Simulation summary

Q: What does B3LYP-D4/C-PCM with 12 explicit outer waters give for [Zr(C$_{4}$H$_{2}$O$_{4}$)(OH)$_{2}$(H$_{2}$O)$_{2}$] (solvent: water) (octahedral, singlet, ligand bound by 2 carboxyl O; ligand, in any protonation state: maleate)?
A: The mean bond length from Zr to the ligand's carboxyl O is 2.135 Å, the mean bond length from Zr to hydroxide is 1.990 Å, the mean bond length from Zr to water is 2.248 Å, the number of hydrogen bonds donated to the outer waters is 6 and the number of hydrogen bonds accepted from the outer waters is 5.